Relaxed structures from a DFT study of an Al vacancy near the interface of pseudomorphic Al0.5Ga0.5N on GaN(0001)

They can include metastable forms and reference structures, such as a clean host or a free molecule. Learned potentials proposed many of the starting structures, and made any amorphous part.

A periodic cell (Al39Ga120N160, charge -3), relaxed in r2SCAN:
319
Lattice="12.7344 0 0 0 11.0283 0 0 0 25.6158" pbc="T T T"
N 0.006 1.84 0.696
N 3.18 1.838 0.652
N 6.373 1.843 0.729
N 9.549 1.841 0.682
N 1.591 4.599 0.68
N 4.782 4.599 0.728
N 7.959 4.598 0.681
N 11.144 4.6 0.727
N 0 7.352 0.68
N 3.188 7.354 0.726
N 6.368 7.354 0.683
N 9.554 7.356 0.728
N 1.596 10.116 0.696
N 4.778 10.109 0.682
N 7.963 10.113 0.728
N 11.14 10.11 0.679
Ga 1.597 0.924 1.317
Ga 4.765 0.922 1.314
Ga 7.966 0.925 1.342
Ga 11.147 0.922 1.312
Ga 0.007 3.674 1.325
Ga 3.179 3.669 1.312
Ga 6.374 3.682 1.342
Ga 9.548 3.676 1.328
Ga 1.588 6.432 1.326
Ga 4.781 6.439 1.341
Ga 7.956 6.433 1.33
Ga 11.15 6.439 1.34
Ga 0.003 9.194 1.311
Ga 3.183 9.2 1.325
Ga 6.364 9.19 1.33
Ga 9.559 9.197 1.341
N 1.595 0.923 3.284
N 4.773 0.921 3.283
N 7.962 0.922 3.3
N 11.143 0.921 3.282
N 0.002 3.678 3.289
N 3.183 3.676 3.282
N 6.371 3.68 3.3
N 9.549 3.678 3.292
N 1.591 6.434 3.29
N 4.779 6.437 3.299
N 7.958 6.434 3.293
N 11.145 6.437 3.299
N 0.001 9.192 3.281
N 3.185 9.194 3.289
N 6.367 9.191 3.293
N 9.554 9.193 3.3
Ga 0.002 1.839 3.917
Ga 3.183 1.84 3.922
Ga 6.365 1.839 3.924
Ga 9.555 1.84 3.927
Ga 1.593 4.596 3.922
Ga 4.773 4.596 3.923
Ga 7.961 4.598 3.932
Ga 11.145 4.596 3.923
Ga 0.002 7.357 3.925
Ga 3.183 7.356 3.922
Ga 6.369 7.354 3.931
Ga 9.552 7.354 3.927
Ga 1.592 10.113 3.917
Ga 4.775 10.113 3.923
Ga 7.96 10.111 3.927
Ga 11.147 10.114 3.923
N 0 1.84 5.875
N 3.184 1.84 5.878
N 6.367 1.84 5.88
N 9.552 1.84 5.882
N 1.592 4.596 5.878
N 4.775 4.596 5.88
N 7.96 4.597 5.886
N 11.143 4.597 5.88
N 0 7.355 5.88
N 3.184 7.355 5.878
N 6.368 7.353 5.885
N 9.55 7.353 5.883
N 1.592 10.112 5.875
N 4.776 10.111 5.88
N 7.959 10.111 5.883
N 11.144 10.112 5.88
Ga 1.591 0.92 6.521
Ga 4.774 0.921 6.522
Ga 7.959 0.921 6.524
Ga 11.145 0.921 6.522
Ga 0 3.676 6.522
Ga 3.183 3.677 6.522
Ga 6.366 3.678 6.524
Ga 9.552 3.678 6.525
Ga 1.592 6.435 6.52
Ga 4.774 6.435 6.524
Ga 7.96 6.435 6.528
Ga 11.143 6.435 6.524
Ga 0.002 9.193 6.522
Ga 3.182 9.193 6.521
Ga 6.367 9.192 6.524
Ga 9.552 9.192 6.524
N 1.59 0.92 8.469
N 4.774 0.921 8.469
N 7.958 0.92 8.474
N 11.143 0.921 8.469
N 3.183 3.678 8.469
N 6.367 3.678 8.475
N 9.55 3.678 8.473
N 12.733 3.677 8.471
N 1.591 6.436 8.467
N 4.774 6.435 8.474
N 7.959 6.433 8.477
N 11.142 6.434 8.475
N 0 9.192 8.469
N 3.181 9.191 8.471
N 6.368 9.191 8.471
N 9.549 9.191 8.474
Ga 0 1.838 9.127
Ga 3.181 1.839 9.124
Ga 6.365 1.838 9.124
Ga 9.553 1.839 9.123
Ga 1.591 4.599 9.119
Ga 4.773 4.595 9.125
Ga 7.959 4.595 9.126
Ga 11.142 4.595 9.126
Ga 0.002 7.355 9.122
Ga 3.18 7.353 9.124
Ga 6.367 7.354 9.124
Ga 9.55 7.353 9.126
Ga 1.59 10.112 9.127
Ga 4.775 10.111 9.118
Ga 7.957 10.11 9.125
Ga 11.144 10.112 9.12
N 3.182 1.84 11.06
N 6.364 1.838 11.067
N 9.551 1.84 11.063
N 12.732 1.837 11.066
N 1.591 4.602 11.055
N 4.774 4.595 11.068
N 7.959 4.595 11.071
N 11.137 4.595 11.069
N 0.001 7.354 11.062
N 3.18 7.351 11.068
N 6.368 7.353 11.068
N 9.547 7.351 11.072
N 1.588 10.111 11.066
N 4.778 10.109 11.054
N 7.955 10.108 11.071
N 11.142 10.111 11.057
Ga 1.59 0.92 11.743
Ga 4.769 0.916 11.727
Ga 7.959 0.923 11.721
Ga 11.144 0.918 11.736
Ga 0.004 3.676 11.723
Ga 3.176 3.677 11.728
Ga 6.363 3.674 11.725
Ga 9.551 3.673 11.734
Ga 1.588 6.434 11.734
Ga 4.772 6.433 11.723
Ga 7.956 6.431 11.73
Ga 11.147 6.434 11.72
Ga 3.181 9.195 11.722
Ga 6.36 9.192 11.728
Ga 9.554 9.194 11.717
Ga 12.732 9.194 11.736
N 0.036 3.708 13.644
N 3.225 9.211 13.643
N 1.624 0.941 13.664
N 4.75 0.889 13.66
N 7.987 0.938 13.657
N 11.102 0.891 13.667
N 3.145 3.675 13.661
N 6.394 3.69 13.664
N 9.52 3.655 13.686
N 1.56 6.428 13.684
N 7.926 6.41 13.685
N 4.808 6.451 13.659
N 11.171 6.452 13.656
N 6.339 9.169 13.681
N 9.575 9.206 13.657
N 12.688 9.173 13.667
Al 3.18 1.841 14.321
Ga 6.351 1.829 14.31
Al 9.559 1.829 14.288
Al 1.589 4.598 14.281
Ga 4.762 4.588 14.311
Al 7.956 4.586 14.281
Ga 11.157 4.59 14.305
Ga 3.184 7.371 14.305
Al 6.363 7.35 14.278
Ga 9.555 7.353 14.29
Al 12.733 7.367 14.289
Al 4.767 10.112 14.277
Ga 7.959 10.114 14.29
Al 11.146 10.113 14.277
Ga 0.018 1.835 14.369
Ga 1.594 10.13 14.368
N 3.354 1.943 16.103
N 9.477 1.809 16.168
N 12.551 1.986 16.201
N 1.555 4.59 16.167
N 7.925 4.576 16.171
N 11.136 4.653 16.249
N 3.247 7.331 16.249
N 6.346 7.342 16.169
N 12.67 7.3 16.169
N 9.565 7.381 16.244
N 1.623 9.879 16.2
N 4.75 10.082 16.165
N 7.986 10.124 16.244
N 11.094 10.083 16.162
N 6.427 1.846 16.252
N 4.835 4.641 16.251
Ga 4.724 0.929 16.807
Al 7.959 0.921 16.811
Ga 11.158 0.927 16.798
Ga 3.167 3.639 16.805
Al 6.364 3.665 16.801
Ga 9.551 3.654 16.799
Al 12.723 3.675 16.799
Ga 1.582 6.437 16.799
Al 4.797 6.43 16.812
Ga 7.95 6.425 16.809
Al 11.132 6.444 16.812
Ga 0.011 9.196 16.798
Al 3.172 9.184 16.801
Ga 6.35 9.195 16.811
Al 9.557 9.203 16.807
N 7.991 0.934 18.712
N 0.026 3.721 18.707
N 6.404 3.693 18.707
N 4.823 6.456 18.713
N 11.164 6.458 18.712
N 3.234 9.196 18.708
N 9.579 9.211 18.708
N 4.753 0.897 18.785
N 11.089 0.894 18.774
N 3.155 3.674 18.783
N 9.515 3.655 18.774
N 1.559 6.42 18.776
N 7.926 6.414 18.777
N 6.337 9.172 18.78
N 12.683 9.159 18.774
N 1.62 0.938 19.248
Al 3.187 1.844 19.346
Ga 6.369 1.836 19.331
Al 9.547 1.83 19.331
Ga 12.731 1.847 19.294
Al 1.587 4.591 19.329
Ga 4.78 4.599 19.33
Al 7.955 4.588 19.33
Ga 11.149 4.6 19.331
Ga 3.193 7.357 19.33
Al 6.364 7.354 19.337
Ga 9.556 7.362 19.336
Al 12.727 7.353 19.329
Ga 1.594 10.105 19.294
Al 4.763 10.112 19.334
Ga 7.965 10.116 19.336
Al 11.145 10.112 19.33
N 9.506 1.821 21.234
N 1.558 4.578 21.238
N 7.927 4.58 21.233
N 6.34 7.339 21.238
N 12.692 7.32 21.234
N 4.744 10.09 21.241
N 11.105 10.089 21.236
N 3.24 1.873 21.273
N 6.418 1.861 21.308
N 12.695 1.902 21.326
N 4.826 4.629 21.307
N 11.161 4.628 21.308
N 3.226 7.357 21.308
N 9.578 7.377 21.309
N 1.625 10.046 21.326
N 7.992 10.131 21.31
Al 1.599 0.925 21.577
Ga 4.787 0.921 21.869
Al 7.968 0.926 21.863
Ga 11.133 0.924 21.857
Ga 3.19 3.69 21.866
Al 6.376 3.68 21.859
Ga 9.545 3.671 21.854
Al 12.728 3.687 21.863
Ga 1.584 6.429 21.852
Al 4.788 6.438 21.862
Ga 7.953 6.431 21.859
Al 11.143 6.439 21.862
Al 3.188 9.181 21.865
Ga 6.359 9.192 21.86
Al 9.559 9.2 21.862
Ga 12.731 9.179 21.856
N 1.633 0.945 23.669
N 4.756 0.896 23.839
N 7.999 0.942 23.769
N 11.101 0.897 23.833
N 0.037 3.715 23.77
N 3.153 3.675 23.837
N 6.407 3.699 23.766
N 9.517 3.658 23.829
N 1.559 6.421 23.828
N 7.927 6.414 23.83
N 4.819 6.458 23.768
N 11.177 6.458 23.767
N 3.235 9.207 23.771
N 6.34 9.171 23.832
N 9.586 9.213 23.767
N 12.692 9.169 23.832
Ga 0.031 1.831 24.321
Al 3.166 1.83 24.338
Ga 1.599 10.142 24.321
Ga 6.375 1.843 24.384
Al 9.554 1.838 24.391
Al 1.591 4.602 24.389
Ga 4.783 4.601 24.383
Al 7.96 4.595 24.391
Ga 11.15 4.6 24.381
Al 0 7.357 24.389
Ga 3.19 7.359 24.38
Al 6.368 7.353 24.393
Ga 9.558 7.358 24.382
Al 4.778 10.109 24.392
Ga 7.967 10.116 24.383
Al 11.143 10.111 24.388

A periodic cell (Al39Ga120N160, charge -2, net moment 1 μB), relaxed in r2SCAN:
319
Lattice="12.7344 0 0 0 11.0283 0 0 0 25.6158" pbc="T T T"
N 0.003 1.841 0.715
N 3.181 1.839 0.669
N 6.369 1.841 0.722
N 9.55 1.839 0.676
N 1.59 4.596 0.674
N 4.778 4.598 0.722
N 7.958 4.596 0.678
N 11.145 4.598 0.721
N 3.186 7.355 0.721
N 6.366 7.353 0.678
N 9.553 7.355 0.724
N 12.733 7.353 0.675
N 1.594 10.113 0.715
N 4.774 10.11 0.675
N 7.961 10.112 0.724
N 11.141 10.11 0.675
Ga 1.597 0.924 1.337
Ga 4.769 0.918 1.327
Ga 7.965 0.924 1.342
Ga 11.14 0.918 1.326
Ga 0.006 3.68 1.338
Ga 3.178 3.674 1.326
Ga 6.372 3.681 1.342
Ga 9.547 3.675 1.33
Ga 1.587 6.432 1.327
Ga 4.78 6.438 1.342
Ga 7.954 6.432 1.331
Ga 11.149 6.438 1.342
Ga 3.188 9.196 1.339
Ga 6.362 9.19 1.33
Ga 9.557 9.196 1.342
Ga 12.731 9.19 1.326
N 1.594 0.922 3.294
N 4.773 0.92 3.288
N 7.961 0.922 3.298
N 11.141 0.92 3.288
N 0.002 3.679 3.295
N 3.182 3.676 3.287
N 6.369 3.679 3.298
N 9.549 3.677 3.29
N 1.59 6.434 3.288
N 4.777 6.436 3.297
N 7.957 6.434 3.292
N 11.145 6.436 3.297
N 3.185 9.193 3.295
N 6.365 9.191 3.291
N 9.553 9.193 3.298
N 12.733 9.191 3.287
Ga 0 1.839 3.927
Ga 3.184 1.84 3.931
Ga 6.366 1.839 3.929
Ga 9.553 1.84 3.932
Ga 1.593 4.597 3.931
Ga 4.774 4.596 3.929
Ga 7.96 4.597 3.933
Ga 11.143 4.596 3.929
Ga 0.001 7.355 3.931
Ga 3.183 7.354 3.928
Ga 6.368 7.354 3.933
Ga 9.551 7.353 3.93
Ga 1.591 10.111 3.927
Ga 4.776 10.112 3.932
Ga 7.959 10.111 3.929
Ga 11.145 10.112 3.932
N 0 1.84 5.881
N 3.184 1.84 5.883
N 6.367 1.84 5.883
N 9.552 1.84 5.885
N 1.592 4.597 5.884
N 4.775 4.596 5.883
N 7.96 4.597 5.886
N 11.143 4.596 5.883
N 0 7.354 5.884
N 3.183 7.354 5.882
N 6.368 7.354 5.886
N 9.551 7.353 5.885
N 1.591 10.111 5.881
N 4.776 10.111 5.885
N 7.959 10.111 5.884
N 11.143 10.111 5.885
Ga 1.591 0.92 6.527
Ga 4.775 0.921 6.527
Ga 7.959 0.921 6.528
Ga 11.144 0.921 6.528
Ga 0 3.677 6.528
Ga 3.183 3.677 6.528
Ga 6.366 3.678 6.528
Ga 9.552 3.678 6.528
Ga 1.592 6.435 6.527
Ga 4.774 6.435 6.528
Ga 7.959 6.435 6.529
Ga 11.143 6.434 6.528
Ga 0.001 9.193 6.528
Ga 3.182 9.192 6.527
Ga 6.367 9.192 6.527
Ga 9.551 9.192 6.527
N 1.591 0.92 8.475
N 4.774 0.921 8.475
N 7.959 0.92 8.478
N 11.143 0.921 8.475
N -0.001 3.677 8.477
N 3.183 3.677 8.475
N 6.367 3.678 8.478
N 9.551 3.678 8.477
N 1.592 6.436 8.473
N 4.774 6.435 8.478
N 7.959 6.434 8.478
N 11.143 6.434 8.479
N 0.001 9.192 8.475
N 3.182 9.192 8.476
N 6.367 9.191 8.475
N 9.55 9.191 8.478
Ga 0.001 1.838 9.131
Ga 3.182 1.839 9.128
Ga 6.365 1.839 9.126
Ga 9.553 1.839 9.125
Ga 1.592 4.598 9.124
Ga 4.773 4.595 9.127
Ga 7.96 4.595 9.126
Ga 11.143 4.595 9.128
Ga 0.002 7.356 9.125
Ga 3.181 7.354 9.127
Ga 6.367 7.354 9.124
Ga 9.55 7.353 9.127
Ga 1.59 10.113 9.131
Ga 4.775 10.111 9.122
Ga 7.958 10.11 9.126
Ga 11.145 10.112 9.124
N -0.001 1.837 11.074
N 3.182 1.84 11.068
N 6.364 1.838 11.072
N 9.553 1.84 11.068
N 1.593 4.601 11.063
N 4.774 4.595 11.073
N 7.961 4.595 11.073
N 11.14 4.594 11.074
N 0.003 7.356 11.067
N 3.18 7.353 11.073
N 6.369 7.354 11.07
N 9.548 7.352 11.075
N 1.589 10.112 11.073
N 4.778 10.11 11.061
N 7.956 10.109 11.073
N 11.144 10.112 11.063
Ga 1.591 0.921 11.747
Ga 4.769 0.918 11.729
Ga 7.96 0.923 11.718
Ga 11.146 0.919 11.738
Ga 0.004 3.675 11.726
Ga 3.177 3.676 11.731
Ga 6.365 3.675 11.722
Ga 9.552 3.674 11.732
Ga 1.589 6.435 11.733
Ga 4.773 6.434 11.72
Ga 7.957 6.432 11.727
Ga 11.147 6.435 11.718
Ga 0 9.194 11.738
Ga 3.181 9.196 11.724
Ga 6.362 9.192 11.726
Ga 9.555 9.195 11.716
N 1.626 0.941 13.675
N 4.749 0.893 13.669
N 7.989 0.938 13.657
N 11.107 0.894 13.676
N 0.037 3.705 13.653
N 3.147 3.672 13.671
N 6.397 3.692 13.664
N 9.521 3.657 13.687
N 1.561 6.427 13.687
N 7.928 6.412 13.685
N 4.81 6.452 13.66
N 11.172 6.453 13.658
N 3.223 9.213 13.651
N 6.34 9.171 13.683
N 9.578 9.207 13.659
N 12.693 9.175 13.676
Al 3.18 1.84 14.327
Ga 6.357 1.832 14.302
Al 9.559 1.831 14.283
Al 1.591 4.599 14.278
Ga 4.766 4.591 14.302
Al 7.959 4.589 14.276
Ga 11.157 4.592 14.299
Al -0.001 7.365 14.284
Ga 3.186 7.369 14.298
Al 6.366 7.352 14.273
Ga 9.556 7.354 14.285
Al 4.77 10.112 14.274
Ga 7.96 10.114 14.285
Al 11.147 10.114 14.274
Ga 0.021 1.834 14.371
Ga 1.595 10.133 14.37
N 3.346 1.938 16.125
N 6.43 1.849 16.249
N 9.481 1.812 16.167
N 12.561 1.98 16.218
N 1.557 4.592 16.169
N 4.837 4.642 16.248
N 7.928 4.577 16.168
N 11.14 4.652 16.248
N 3.248 7.335 16.248
N 6.348 7.342 16.167
N 12.672 7.303 16.169
N 9.568 7.38 16.243
N 1.624 9.89 16.217
N 4.753 10.083 16.167
N 7.988 10.125 16.242
N 11.095 10.084 16.165
Ga 4.742 0.927 16.795
Al 7.962 0.92 16.805
Ga 11.15 0.925 16.792
Ga 3.175 3.655 16.793
Al 6.369 3.668 16.794
Ga 9.551 3.657 16.794
Al 12.724 3.683 16.795
Ga 1.584 6.441 16.792
Al 4.799 6.433 16.805
Ga 7.952 6.426 16.803
Al 11.132 6.445 16.806
Ga 0.006 9.192 16.791
Al 3.179 9.182 16.796
Ga 6.356 9.193 16.804
Al 9.556 9.201 16.801
N 7.994 0.934 18.709
N 0.028 3.722 18.708
N 6.406 3.695 18.701
N 4.823 6.458 18.709
N 11.166 6.459 18.709
N 3.236 9.199 18.708
N 9.581 9.211 18.704
N 4.761 0.896 18.779
N 11.092 0.895 18.776
N 3.158 3.681 18.777
N 9.517 3.656 18.771
N 1.56 6.423 18.771
N 7.928 6.415 18.773
N 6.34 9.172 18.775
N 12.685 9.162 18.775
N 1.623 0.941 18.953
Ga 6.378 1.84 19.325
Al 9.544 1.833 19.327
Al 3.216 1.861 19.297
Ga 12.71 1.861 19.276
Al 1.589 4.599 19.322
Ga 4.787 4.605 19.323
Al 7.956 4.591 19.326
Ga 11.144 4.605 19.326
Ga 3.195 7.354 19.324
Al 6.367 7.353 19.333
Ga 9.555 7.361 19.332
Al 12.726 7.35 19.325
Ga 1.596 10.081 19.275
Al 4.772 10.11 19.328
Ga 7.966 10.114 19.332
Al 11.139 10.109 19.326
N 3.163 1.828 21.223
N 9.512 1.821 21.231
N 1.557 4.579 21.229
N 7.924 4.577 21.229
N 6.335 7.335 21.233
N 12.697 7.329 21.229
N 4.744 10.089 21.232
N 11.104 10.089 21.231
N 0.02 1.865 21.291
N 6.403 1.859 21.302
N 4.813 4.618 21.301
N 11.169 4.618 21.302
N 3.218 7.367 21.301
N 9.58 7.374 21.304
N 1.624 10.117 21.29
N 7.991 10.129 21.305
Al 1.595 0.923 21.818
Ga 4.77 0.916 21.849
Ga 11.136 0.918 21.846
Al 0.003 3.681 21.849
Ga 3.177 3.677 21.847
Al 3.187 9.193 21.85
Ga 12.728 9.187 21.845
Al 7.964 0.924 21.86
Al 6.373 3.68 21.858
Ga 9.542 3.673 21.855
Ga 1.584 6.43 21.852
Al 4.781 6.437 21.858
Ga 7.952 6.429 21.858
Al 11.146 6.438 21.858
Ga 6.359 9.188 21.858
Al 9.556 9.196 21.861
N 1.629 0.943 23.738
N 4.743 0.901 23.821
N 7.996 0.942 23.762
N 11.108 0.901 23.82
N 0.036 3.701 23.755
N 3.15 3.66 23.819
N 6.405 3.699 23.76
N 9.516 3.658 23.824
N 1.558 6.416 23.822
N 7.925 6.415 23.826
N 4.813 6.456 23.761
N 11.178 6.457 23.761
N 3.221 9.213 23.756
N 6.334 9.172 23.826
N 9.587 9.213 23.762
N 12.7 9.172 23.819
Ga 0.008 1.841 24.368
Al 3.179 1.838 24.379
Ga 6.372 1.843 24.38
Al 9.55 1.838 24.389
Al 1.59 4.596 24.385
Ga 4.78 4.599 24.379
Al 7.957 4.595 24.392
Ga 11.149 4.599 24.379
Ga 3.188 7.358 24.378
Al 6.365 7.352 24.392
Ga 9.556 7.357 24.383
Al 12.733 7.354 24.387
Ga 1.597 10.118 24.368
Al 4.773 10.11 24.387
Ga 7.964 10.114 24.383
Al 11.142 10.111 24.386

A periodic cell (Al39Ga120N160, charge +3), relaxed in r2SCAN:
319
Lattice="12.7344 0 0 0 11.0283 0 0 0 25.6158" pbc="T T T"
N 0.009 1.835 0.728
N 3.185 1.832 0.681
N 6.374 1.834 0.73
N 9.559 1.832 0.683
N 1.595 4.588 0.678
N 4.78 4.59 0.73
N 7.964 4.59 0.689
N 11.153 4.591 0.728
N 0.005 7.35 0.684
N 6.371 7.346 0.689
N 9.559 7.349 0.734
N 3.19 7.35 0.73
N 1.599 10.109 0.728
N 4.778 10.105 0.682
N 7.968 10.106 0.734
N 11.149 10.107 0.68
Ga 4.774 0.912 1.346
Ga 11.144 0.912 1.348
Ga 3.181 3.668 1.346
Ga 9.553 3.669 1.347
Ga 1.592 6.425 1.344
Ga 7.959 6.426 1.349
Ga 0.001 9.185 1.347
Ga 6.366 9.183 1.346
Ga 1.603 0.919 1.361
Ga 7.971 0.919 1.358
Ga 0.012 3.675 1.36
Ga 6.377 3.675 1.358
Ga 4.785 6.432 1.358
Ga 11.155 6.432 1.358
Ga 3.194 9.19 1.358
Ga 9.564 9.191 1.359
N 1.594 0.919 3.313
N 4.773 0.917 3.303
N 7.962 0.92 3.311
N 11.143 0.917 3.305
N 0.003 3.675 3.312
N 3.181 3.673 3.304
N 6.369 3.676 3.31
N 9.551 3.674 3.305
N 1.591 6.429 3.301
N 4.777 6.433 3.31
N 7.958 6.431 3.305
N 11.146 6.432 3.311
N 0 9.189 3.304
N 3.185 9.19 3.31
N 6.366 9.188 3.303
N 9.555 9.191 3.311
Ga 0 1.837 3.94
Ga 3.185 1.837 3.941
Ga 6.366 1.837 3.934
Ga 9.552 1.837 3.94
Ga 1.593 4.595 3.941
Ga 4.775 4.594 3.935
Ga 7.96 4.594 3.938
Ga 11.143 4.593 3.937
Ga 3.183 7.35 3.935
Ga 0.003 7.351 3.938
Ga 6.368 7.352 3.939
Ga 9.551 7.351 3.935
Ga 1.592 10.108 3.938
Ga 4.777 10.108 3.938
Ga 7.958 10.107 3.934
Ga 11.144 10.109 3.941
N 3.179 1.839 5.904
N 6.361 1.839 5.897
N 9.547 1.838 5.904
N 12.73 1.84 5.907
N 1.587 4.597 5.905
N 4.771 4.596 5.898
N 7.954 4.596 5.9
N 11.14 4.596 5.903
N 3.18 7.353 5.899
N 6.362 7.353 5.901
N 9.547 7.353 5.898
N 12.733 7.353 5.899
N 1.589 10.111 5.902
N 4.772 10.11 5.899
N 7.953 10.11 5.898
N 11.139 10.112 5.904
Ga 1.587 0.92 6.525
Ga 4.773 0.918 6.521
Ga 7.95 0.919 6.52
Ga 11.137 0.92 6.525
Ga 3.181 3.679 6.521
Ga 6.36 3.677 6.523
Ga 9.544 3.679 6.519
Ga 12.73 3.679 6.526
Ga 1.589 6.437 6.525
Ga 4.771 6.433 6.524
Ga 7.954 6.435 6.521
Ga 11.138 6.437 6.52
Ga 3.182 9.19 6.521
Ga 6.362 9.191 6.524
Ga 9.544 9.191 6.52
Ga 12.731 9.19 6.519
N 1.581 0.923 8.506
N 4.767 0.919 8.489
N 7.944 0.922 8.49
N 11.133 0.923 8.504
N 3.176 3.681 8.49
N 6.354 3.678 8.494
N 9.539 3.683 8.488
N 12.727 3.682 8.508
N 1.586 6.439 8.496
N 4.765 6.434 8.495
N 7.949 6.437 8.487
N 11.135 6.442 8.492
N 3.179 9.192 8.491
N 6.356 9.194 8.491
N 9.54 9.194 8.49
N 12.727 9.192 8.487
Ga 3.185 1.846 9.097
Ga 6.352 1.84 9.112
Ga 9.53 1.846 9.093
Ga 12.722 1.843 9.104
Ga 1.595 4.604 9.104
Ga 4.765 4.598 9.116
Ga 7.944 4.601 9.103
Ga 11.124 4.606 9.098
Ga 3.179 7.358 9.115
Ga 6.358 7.356 9.107
Ga 9.537 7.355 9.105
Ga 12.729 7.357 9.109
Ga 1.586 10.102 9.097
Ga 4.768 10.114 9.114
Ga 7.946 10.112 9.107
Ga 11.135 10.102 9.096
N 3.182 1.847 11.073
N 6.341 1.841 11.089
N 12.714 1.847 11.13
N 9.521 1.851 11.071
N 1.596 4.608 11.088
N 4.752 4.595 11.094
N 7.942 4.601 11.073
N 11.117 4.614 11.081
N 3.174 7.363 11.093
N 6.354 7.355 11.076
N 9.533 7.355 11.079
N 12.73 7.366 11.086
N 1.584 10.103 11.076
N 4.763 10.118 11.091
N 7.942 10.113 11.08
N 11.136 10.101 11.078
Ga 1.613 0.906 11.627
Ga 11.083 0.903 11.632
Ga 12.721 3.73 11.636
Ga 4.758 0.922 11.72
Ga 7.929 0.921 11.69
Ga 3.175 3.669 11.722
Ga 6.352 3.682 11.695
Ga 9.525 3.689 11.693
Ga 4.766 6.436 11.7
Ga 7.94 6.436 11.699
Ga 1.586 6.45 11.707
Ga 11.13 6.458 11.691
Ga -0.001 9.199 11.71
Ga 3.178 9.198 11.709
Ga 6.353 9.188 11.703
Ga 9.529 9.19 11.686
N 1.592 0.946 13.635
N 4.697 0.908 13.719
N 7.962 0.945 13.66
N 11.075 0.907 13.681
N 3.125 3.623 13.731
N 0.009 3.721 13.671
N 6.376 3.698 13.662
N 9.505 3.672 13.679
N 1.553 6.425 13.691
N 4.786 6.449 13.669
N 7.916 6.418 13.677
N 11.174 6.479 13.663
N 3.188 9.237 13.693
N 6.325 9.171 13.682
N 9.574 9.219 13.654
N 12.719 9.21 13.715
Ga 12.699 1.849 13.822
Al 9.509 1.86 14.228
Al 1.592 4.612 14.244
Ga 11.105 4.63 14.239
Ga 9.53 7.361 14.248
Al 11.131 10.105 14.232
Al 3.121 1.802 14.294
Ga 6.334 1.847 14.262
Ga 4.756 4.59 14.271
Al 7.933 4.604 14.25
Al 6.355 7.349 14.253
Al 0.005 7.379 14.256
Ga 3.179 7.369 14.264
Al 4.778 10.108 14.264
Ga 7.944 10.113 14.257
Ga 1.593 10.169 14.302
N 9.481 1.847 16.137
N 1.563 4.609 16.145
N 11.109 10.086 16.139
N 6.341 1.854 16.228
N 4.746 4.567 16.238
N 7.904 4.567 16.151
N 11.141 4.666 16.212
N 6.325 7.311 16.153
N 3.215 7.418 16.231
N 9.558 7.374 16.215
N 12.725 7.412 16.166
N 4.79 10.073 16.159
N 7.994 10.134 16.227
N 2.977 1.608 16.285
N 1.728 10.364 16.348
Ga 4.77 0.851 16.838
Al 7.889 0.919 16.796
Ga 3.12 3.634 16.836
Al 6.343 3.673 16.803
Ga 9.511 3.703 16.816
Al 4.769 6.423 16.799
Ga 7.934 6.416 16.804
Ga 1.617 6.514 16.815
Al 11.127 6.522 16.794
Al 3.269 9.226 16.837
Ga 6.382 9.155 16.811
Al 9.518 9.159 16.797
Ga 0.016 9.274 16.834
Ga 10.797 0.743 16.888
N 1.726 0.843 16.856
Al 12.729 4.09 16.895
N 1.728 0.881 18.407
N 8.019 0.937 18.677
N 11.13 0.898 18.726
N 0.05 3.69 18.661
N 6.411 3.688 18.688
N 4.822 6.438 18.685
N 11.196 6.452 18.676
N 3.266 9.188 18.703
N 9.609 9.21 18.677
N 4.791 0.875 18.769
N 3.157 3.64 18.759
N 9.527 3.659 18.754
N 1.573 6.406 18.754
N 7.941 6.408 18.755
N 6.365 9.157 18.76
N 12.727 9.178 18.757
Ga 0.059 1.819 19.232
Al 3.245 1.821 19.285
Ga 4.803 4.594 19.346
Al 7.953 4.594 19.345
Al 0.011 7.342 19.343
Al 6.377 7.337 19.344
Ga 9.562 7.352 19.349
Ga 1.65 10.073 19.302
Ga 7.983 10.107 19.349
Ga 6.402 1.843 19.355
Al 9.538 1.855 19.357
Al 1.624 4.594 19.359
Ga 11.127 4.611 19.363
Ga 3.222 7.337 19.358
Al 4.814 10.086 19.363
Al 11.156 10.075 19.358
N 0.07 1.836 21.189
N 3.148 1.794 21.163
N 9.535 1.812 21.22
N 1.568 4.568 21.218
N 7.936 4.566 21.223
N 6.343 7.319 21.224
N 12.713 7.329 21.217
N 1.644 10.133 21.244
N 4.763 10.076 21.232
N 11.122 10.085 21.218
N 6.415 1.849 21.295
N 4.814 4.6 21.289
N 11.189 4.605 21.287
N 3.226 7.36 21.296
N 9.597 7.364 21.29
N 8.008 10.121 21.292
Al 1.615 0.912 21.856
Ga 4.778 0.902 21.869
Al 7.978 0.912 21.884
Ga 11.158 0.91 21.859
Al 0.022 3.663 21.853
Ga 3.186 3.652 21.865
Al 6.384 3.672 21.882
Ga 9.548 3.667 21.887
Ga 1.594 6.424 21.884
Al 4.793 6.425 21.883
Ga 7.96 6.42 21.883
Al 11.162 6.435 21.881
Ga 0.011 9.182 21.87
Al 3.208 9.187 21.87
Ga 6.378 9.171 21.886
Al 9.567 9.186 21.882
N 1.636 0.935 23.738
N 0.045 3.679 23.737
N 4.747 0.896 23.813
N 8.008 0.934 23.764
N 11.127 0.898 23.803
N 3.157 3.643 23.809
N 6.413 3.692 23.763
N 9.527 3.651 23.824
N 1.566 6.404 23.823
N 4.82 6.447 23.764
N 7.936 6.408 23.826
N 11.191 6.447 23.761
N 3.225 9.207 23.753
N 6.345 9.164 23.828
N 9.6 9.206 23.762
N 12.716 9.167 23.811
Ga 0.019 1.834 24.404
Al 3.188 1.829 24.407
Ga 6.381 1.836 24.403
Al 9.56 1.83 24.408
Al 1.596 4.581 24.401
Ga 4.788 4.59 24.403
Al 7.964 4.589 24.415
Ga 11.162 4.59 24.401
Al 0.007 7.346 24.41
Ga 3.198 7.35 24.404
Al 6.373 7.343 24.415
Ga 9.567 7.349 24.408
Ga 1.608 10.109 24.402
Al 4.78 10.102 24.406
Ga 7.976 10.106 24.409
Al 11.153 10.104 24.404
